crystal; space group; functional; remark; result; measured
YRu2IrB (yttrium ruthenium iridium boride); P4/mmm; r²SCAN; -; volume per atom 14.6 Å3/atom; -
V2InC (vanadium indium carbide); P63/mmc; r²SCAN; -; "ε″ (interband, 3 eV) 15; ε″ (interband, 5 eV) 12"; -
Ac3Cu2CmO8; P4mm; r2SCAN+U; -; "Cu–O nearest-neighbor distance 2.02 Å; nearest-neighbour distance d(Cm–O) 2.34 Å; Ac–O nearest-neighbor distance 2.44 Å"; -
intermetallic Ti2AgSn; P4/mmm; r²SCAN; -; "slope of ln(magnetic moment) vs. ln(volume) 0.73; K 112 GPa"; -
intermetallic MnRh4Ga5; P4/mmm; r²SCAN; -; net magnetization 0.28 Bohr magnetons per atom; -
O8 P2 Ra1 Ti1; C2/m; r2SCAN shifted to the HSE06 gap; -; "long-wavelength refractive index 1.78; optical permittivity ε_opt 3.16; refractive index at 589 nm 1.81; static electronic birefringence 0.051; refractive-index anisotropy at 589 nm 0.062; Abbe coefficient 29"; -
Na2MnIn2O6; C2/m; r2SCAN+U; -; average electron effective mass 7.20 m0; -
langasite-type Ba3Co3(TeO6)(PO4)2; -; r2SCAN+U; -; "second-order elastic constant C11 109 GPa; second-order elastic constant C12 56.2 GPa; second-order elastic constant C13 74.6 GPa; second-order elastic constant C33 166 GPa; second-order elastic constant C44 39.9 GPa; second-order elastic constant C14 6.2 GPa"; -
intermetallic SrCa2Pt2; Cmc21; r²SCAN; -; DOS(E_F) (with SOC) 0.23 per eV per atom; -
Se4 Te1 Tl4; C2/m; r2SCAN+rVV10; -; E_form -0.33 eV atom⁻¹; -
Cu9Au2Ge (copper gold germanide); P4/mmm; r²SCAN; -; "ε″ (interband, 0.5 eV) 91; ε″ (interband, 0.75 eV) 37; ε″ (interband, 1 eV) 17; ε″ (interband, 1.25 eV) 10; ε″ (interband, 1.5 eV) 10; ε″ (interband, 2 eV) 10"; -
Br12 Cl1 La7; R-3; r2SCAN+rVV10; -; "slope of E_g versus pressure -21.3 meV/GPa; theoretical band gap volume deformation potential 0.60 eV; theoretical volume deformation potential of the minimum direct band gap 0.12 eV; K 27.9 GPa"; -
BiAsO3; P21/c; r²SCAN; -; energy separation ΔE to the next valence band 0.19 eV; -
Sm3Fe5O12 garnet; -; r2SCAN+U; 4f levels left out; "energy above the convex hull 0.0 meV per atom; crystallographic density D_x 6.21 g/cc; μ_net without 4f moments 5 μB per formula unit"; density = 6.23 g/cm³ (garnet, X-ray density)
Fe1 O6 Ra1 Te1; P312; r2SCAN+U; -; iron site moment 3.42 μB; -
As1 Ba4 O1; Cm; r2SCAN+rVV10; -; second-order elastic constant C46 -2.7 GPa; -
S5 Sb1 Sc6; C2/m; r²SCAN; -; volume per atom 19.0 Å3/atom; -
C8H6Br2CdN4; Cmcm; r2SCAN+rVV10; -; "Cd 4d orbital occupancy per atom 10; centroid of the occupied Cd 4d PDOS (E_VBM = 0) -6.73 eV; C 2p orbital occupancy per atom 2.6; centroid of the occupied C 2p PDOS (E_VBM = 0) -5.25 eV; N 2p orbital occupancy per atom 3.2; centroid of the occupied N 2p PDOS (E_VBM = 0) -4.07 eV"; -
intermetallic TaPt3Al2; P4/mmm; r²SCAN; -; volume per atom 14.9 Å3/atom; -
Rb2KHgF5; Immm; r2SCAN + spin-orbit coupling; -; "valence-band spin-splitting energy 0.00 meV; VB spin-splitting coefficient α 0.00 eV Å; conduction-band spin splitting 0.00 meV; spin-splitting coefficient α_CB 0.00 eV Å"; -
ScPd7As2 (scandium palladium arsenide); I4/mmm; r²SCAN; -; "reflectivity at 450 nm 55 %; reflectivity at 550 nm 56 %; reflectivity at 633 nm 59 %; reflectivity at 650 nm 59 %"; -
intermetallic La6IrGa2; Amm2; r²SCAN; -; "reflectivity at 450 nm 52 %; reflectivity at 550 nm 58 %; reflectivity at 633 nm 60 %; reflectivity at 650 nm 60 %"; -
intermetallic Ti3V3Pt2; Pmm2; r²SCAN; -; "Ti–V nearest-neighbor distance 2.42 Å; V–V nearest-neighbor distance 2.43 Å; Ti–Ti nearest-neighbor distance 2.44 Å; Ti–Pt nearest-neighbor distance 2.72 Å"; -
C2 Ge1 Nb4 P1; P-6m2; r²SCAN; -; electronic density of states at the Fermi level N(E_F) 0.35 per eV per atom; -
intermetallic VPd6Bi; P4/mmm; r²SCAN; -; "Pd–Pd nearest-neighbor distance 2.73 Å; V–Pd nearest-neighbor distance 2.73 Å; Pd–Bi nearest-neighbor distance 2.82 Å"; -
K2S3 (potassium sulfide); Cmc21; r2SCAN+rVV10; -; "K 3p orbital occupancy per atom 6.0; centroid of the occupied K 3p PDOS (E_VBM = 0) -13.61 eV; S 3p orbital occupancy per atom 4.6; centroid of the occupied S 3p PDOS (E_VBM = 0) -2.85 eV"; -
BaZnSi (barium zinc silicide); P63/mmc; r²SCAN; -; electronic density of states at the Fermi level N(E_F) 0.23 per eV per atom; -
Ag8InAl2; P-1; r²SCAN; -; "EFG tensor eigenvalue V_zz for In 19.6 ×10²¹ V/m²; EFG asymmetry parameter η at the In site 0.49; In quadrupolar coupling constant C_Q (absolute value) 367 MHz; highest nuclear quadrupole resonance frequency of indium 59.9 MHz; EFG tensor eigenvalue V_zz for Al -1.00 ×10²¹ V/m²; EFG asymmetry parameter η at the Al site 0.27"; -
Ag2 Cs2 Po4 Zr1; C222; r2SCAN+rVV10 shifted to the HSE06 gap; -; "refractive index along the a axis at 589 nm 3.16; real part of the refractive index for E ∥ b at 589 nm 3.22; refractive index at 589 nm for light polarized along c 3.09"; -
PrNi12B6 (praseodymium nickel boride); Cmc21; r²SCAN; -; "mean Bader charge on praseodymium atoms 1.73 e; mean Bader charge on nickel atoms 0.00 e; mean Bader charge on boron atoms -0.29 e"; -
intermetallic ZrIr; Pm-3m; r²SCAN; -; "Zr 4d PDOS at E_F (states/eV/Zr atom) 0.71; Ir 5d PDOS at E_F (states/eV/Ir atom) 0.78"; -
Li2Si; R-3m; r²SCAN; -; "plasma energy ħω_p 4.15 eV; rms electron group velocity at E_F 8.06 ×10⁵ m/s; electrical resistivity times electron MFP 23.1 ×10⁻¹⁶ Ω m²; minimum plasma frequency 2.43 eV; max. plasma freq. 4.78 eV; ρλ along the most favorable axis 17.5 ×10⁻¹⁶ Ω m²"; -